First-principles data

crystal, method, remark, thermochemical threshold energy at 0 K [eV]
gas-phase ion-pair formation e⁻ + TiCpCl3 → TiCl3⁻ + Cp⁺ + e⁻, B2GP-PLYP-D3(BJ)//ωB97X-D3(BJ), not checked against measurements, 9.71